DFT results

Q: What does r2SCAN give for MnAl2 (Immm)?
A: The energy of formation is -0.2 eV per atom.

Q: What does PBEsol give for Be8SnSi8Sb15 (C2)?
A: The bulk modulus is 61 GPa.

Task: estimate the r2SCAN+rVV10 result for the (001) surface of KRhCd3 (Imma).
Answer: surface energy 0.8 J/m²

Q: What does r2SCAN give for CaAl4S7 (Pmn21)?
A: The volume is 24 Å³ per atom.